Computed values

crystal; system; method; remark; Δ_rH(298 K) [eV]
reaction TiCpCl3(g) + 2 SiHCl3(g) + 2 H2(g) → TiSi(s) + SiCl4(g) + CpH(g) + 5 HCl(g); -; CCSD(T) with measured sublimation enthalpies and rev-vdW-DF2's formation energy of the solid; -; 4.40
deposition of solid Mo from one MoOCl4(g) and 4 Al(CH3)3(g), releasing 4 Al(CH3)2Cl(g), CO(g) and 3 CH4(g); -; CCSD(T) with measured sublimation enthalpies; -; -5.96
conversion of RhF6(g) + 3/2 Al(CH3)3(g) to Rh(s) + 3/4 Al(CH3)2F(g) + 3/4 AlF3(g) + 3 CH3F(g); -; ωB97M(2) with measured sublimation enthalpies; the same calculation in ωB97M-V missed its lab check; -12.00
reaction IrCl(CO)3(g) + Zn(C2H5)2(g) → Ir(s) + Zn(C2H5)Cl(g) + 1/2 C2H4(g) + 1/2 C2H6(g) + 3 CO(g); -; CCSD(T) with measured sublimation enthalpies; -; 0.33
reaction PtF6(g) + 1/2 B2H6(g) → Pt(s) + BF3(g) + 3 HF(g); -; ωB97M(2) with measured sublimation enthalpies; the same calculation in ωB97M-V missed its lab check; -14.10
reaction Sc(Me-amd)3(g) + 1/2 Si2H6(g) → ScSi(s) + 3 C2H4(g) + 6 HCN(g) + 6 H2(g); Me-amd: N,N'-dimethylacetamidinate; ωB97M-V with measured sublimation enthalpies and rev-vdW-DF2's formation energy of the solid; this method missed its lab check; 12.16
reaction Co(CH2CHCH2)(CO)3(g) + 2 SiH3CH3(g) → CoSi2(s) + 5/2 C2H4(g) + 3 CO(g) + 7/2 H2(g); -; ωB97M(2) with measured sublimation enthalpies and rev-vdW-DF2's formation energy of the solid; the same calculation in ωB97M-V missed its lab check; 4.00
reaction 5 TiCpCl3(g) + 7 SiH3CH3(g) → Ti5Si3(s) + 5 CpH(g) + 7/2 C2H4(g) + 4 SiH3Cl(g) + 11 HCl(g); -; ωB97M(2) with measured sublimation enthalpies and rev-vdW-DF2's formation energy of the solid; the same calculation in ωB97M-V missed its lab check; 19.01
reaction Ni(CH2CHCH2)Cp(g) + 2 SiH4(g) → NiSi2(s) + CpH(g) + 3/2 C2H2(g) + 9/2 H2(g); -; ωB97M(2) with measured sublimation enthalpies and rev-vdW-DF2's formation energy of the solid; the same calculation in ωB97M-V missed its lab check; 2.48
reaction MoF5(g) + 13 SiHCl3(g) → MoSi2(s) + 27/4 SiCl4(g) + 4 SiCl3F(g) + 1/4 SiF4(g) + 13/2 H2(g); -; ωB97M(2) with measured sublimation enthalpies and rev-vdW-DF2's formation energy of the solid; the same calculation in ωB97M-V missed its lab check; -8.36
reaction 5 Sc(N(CH3)2)3(g) + 9/2 SiCl4(g) → Sc5Si3(s) + 11 CH3NCH2(g) + 3/2 SiCl2(g) + 4 HCN(g) + 4 CH4(g) + 15 HCl(g); -; CCSD(T) with measured sublimation enthalpies and rev-vdW-DF2's formation energy of the solid; -; 26.92
reaction 3 WOF4(g) + 3/2 CH3CH2I(g) → W(s) + 2 WF6(g) + 3 CO(g) + 3 H2(g) + 3/2 HI(g); -; ωB97M-V with measured sublimation enthalpies; this method missed its lab check; 4.86
reaction 2 Ni(CH2CHCH2)2(g) + 3 SiH2Cl2(g) → Ni2Si(s) + 2 SiHCl3(g) + 4 CH3CHCH2(g); -; ωB97M-V with measured sublimation enthalpies and rev-vdW-DF2's formation energy of the solid; this method missed its lab check; -6.47
reaction Cu(hfac)(cod)(g) + 3/8 Si2H6(g) → Cu(s) + 3/4 SiH3OC(CF3)(CHC(CF3)(O))(g) + 5/8 cyclo[CH2CHCHCH2CHCHCHCH](g) + 3/8 cyclo[CHCHCHCHCHCHCHCH](g) + 3/8 C2H4(g) + 1/2 CO(g) + 3/2 HF(g); cod: 1,5-cyclooctadiene, hfac: hexafluoroacetylacetonate; ωB97M(2) with measured sublimation enthalpies; the same calculation in ωB97M-V missed its lab check; 1.22
the reaction Co(tmeda)Cl2(g) → Co(s) + CH3N(CH3)CHCHN(CH3)CH3(g) + Cl2(g) + H2(g); tmeda: tetramethylethylenediamine; ωB97M-V with measured sublimation enthalpies; this method missed its lab check; 4.30
the reaction 1/2 [Cu(Me-amd)]2(g) + 3 Al(CH3)3(g) → CuAl2(s) + Al(Me-amd)(CH3)2(g) + 7 CH3(g); Me-amd: N,N'-dimethylacetamidinate; CCSD(T) with measured sublimation enthalpies and rev-vdW-DF2's formation energy of the solid; -; 9.71
reaction Ni(Me-amd)2(g) + 4 AlH3(N(CH3)3)(g) → NiAl3(s) + AlH2(Me-amd)(g) + CH3NC(CH3)NCH2(g) + 4 N(CH3)3(g) + 11/2 H2(g); Me-amd: N,N'-dimethylacetamidinate; ωB97M(2) with measured sublimation enthalpies and rev-vdW-DF2's formation energy of the solid; the same calculation in ωB97M-V missed its lab check; -0.73
5 Ti(N(CH3)2)4 + 2 Si2Cl6 → Ti5Si4 + 20 CH3NCH2 + 4 H2 + 12 HCl (Ti5Si4 solid, all other species gaseous); -; ωB97M-V with measured sublimation enthalpies and rev-vdW-DF2's formation energy of the solid; this method missed its lab check; 28.23
reaction Ni(Me-amd)2(g) + 15/2 O2(g) → Ni(s) + 4 CO2(g) + 4 HCN(g) + 7 H2O(g); Me-amd: N,N'-dimethylacetamidinate; ωB97M(2) with measured sublimation enthalpies; the same calculation in ωB97M-V missed its lab check; -28.42
reaction TiCpCl3(g) + 7/4 Si2H6(g) → TiSi2(s) + CpH(g) + 3/2 SiCl2(g) + 19/4 H2(g); -; ωB97M-V with measured sublimation enthalpies and rev-vdW-DF2's formation energy of the solid; this method missed its lab check; 1.40
RuF5(g) + 4/3 Al(CH3)3(g) → RuAl(s) + 1/3 AlF3(g) + 4 CH3F(g); -; CCSD(T) with measured sublimation enthalpies and rev-vdW-DF2's formation energy of the solid; -; -6.39
reaction 4 Al(CH3CH(CH2)CH3)3(g) + TiCpCl3(g) → TiAl(s) + 3 AlCl(g) + 12 CH3C(CH2)CH3(g) + 5/3 CH3CCH(g) + 31/6 H2(g); -; ωB97M-V with measured sublimation enthalpies and rev-vdW-DF2's formation energy of the solid; this method missed its lab check; 14.28
reaction Ti(CH3)2Cp2(g) + 2 (CH3)3CNH2(g) → Ti(s) + 2 CpH(g) + 2 CH3C(CH3)NH(g) + 4 CH3(g); -; CCSD(T) with measured sublimation enthalpies; -; 10.87
reaction RhH(PF3)4(g) + Al(N(CH3)2)3(g) → RhAl(s) + HN(CH3)2(g) + 4 PF3(g) + 2 CH3NCH2(g) + H2(g); -; CCSD(T) with measured sublimation enthalpies and rev-vdW-DF2's formation energy of the solid; -; 2.83